Calculated properties

HSE06 predicts that the (01-12) surface of CrF3 (space group R-3c) (ending in half a plane of F over F and Cr, from the bulk band edges) has a valence band maximum below the vacuum level of 10.6 eV. r²SCAN+rVV10 predicts that Te₂TlY(0001) (space group No. 166) (a half-occupied layer of Tl termination above Te, from the bulk band edges) has a valence band maximum below the vacuum level of 3.4 eV. HSE06 gives the (11-2) surface of K4(H6TeO6)(P4O12)·2H2O (space group C2/c) (ending in H (out of H2O3) over O (out of K2HO2), O, H, K2HO (out of K2HO2), KO2P, HO3 (out of H2O3) and P, from the bulk band edges) a valence band maximum below the vacuum level of 7.8 eV. HSE06 gives α-BiNbO₄(100) (2 O termination above NbO₂, from the bulk band edges) a valence band maximum below the vacuum level of 7.5 eV.